Calculations on a (110) slab of monoclinic Ga2CuBa8 (space group C2/m, monoclinic) (film thickness 10.8 Å) with r2SCAN yield a surface energy of 0.4 J/m2. With vdW-DF3-opt2, we obtain for a (001) slab of monoclinic Bi2CaO4 (space group C2/m, monoclinic) (film thickness 18.3 Å) (remark: doubtful: it includes the strain energy of another functional's geometry) a surface energy of 0.3 J/m2. Calculations on InAl2AsSb2 (space group Imm2) with HSE06 yield a calculated smallest direct gap of 1.470 eV and a hole mass (harmonic mean over directions) of 0.192 m_e. With r2SCAN, we obtain for a (11-20) slab of rhombohedral Mo3Ta4 (space group R3m, rhombohedral) (film thickness 9.1 Å) a work function of 4.7 eV. With OFR2, we obtain for monoclinic V2WTaC4 (space group P2/m, monoclinic) a density of states within about 0.4 eV of the Fermi level of 0.505 states/eV per atom. With PET-OMat-S (machine-learned potential), we obtain for a neutral gallium vacancy (8-fold site) in tetragonal Ga3Co4Fe (space group P4/mmm, tetragonal) (relative to the pure elements, supercell of 32 atoms) a formation energy of 2.0 eV. Calculations on a neutral P vacancy (site 6 of 7) in Ga7AlP7As (space group Cm) (32-atom cell) with PBEsol yield a calculated gap between filled and empty levels of 0.000 eV. With PBEsol, we obtain for a neutral gold self-interstitial in orthorhombic Zn2AuMg5 (space group Fmmm, orthorhombic) (relative to the pure elements, supercell of 32 atoms) a formation energy of 0.0 eV.